DFT results

- MgSiN2 (magnesium silicon nitride) (space group R3m, No. 160), (11-20) surface, t_film = 7.7 Å: PBE+D3(BJ) electron affinity 3.31 eV
- C, O substituting for C in a sheet, 1 in 32: HSE03 electron affinity 3.46 eV
- monoclinic hafnia, (001) surface, t_film = 7.9 Å: r2SCAN meta-GGA electron affinity 2.74 eV; vs measured: HfO2 (phase not stated): electron affinity = 2.7 eV
- B2PSb (space group P3m1, No. 156), (11-20) surface, t_film = 3.5 Å: r2SCAN meta-GGA electron affinity 4.35 eV
- GeSiO4 (space group Pc, No. 7), (010) surface, t_film = 21.4 Å: GGA-PBE electron affinity 5.19 eV
- LiInO2 (lithium indium oxide) (space group I41/amd, No. 141), (001) surface, t_film = 9.5 Å: GGA-PBEsol electron affinity 4.35 eV
- theta-aluminum oxide (space group C2/m, No. 12), (001) surface, t_film = 22.0 Å: GGA-PBE electron affinity 3.68 eV; vs measured: Al2O3 (amorphous): electron affinity = 3 eV
- beta-GaS (space group P63/mmc), sheet, 1 layer: HSE06@PBE electron affinity 3.49 eV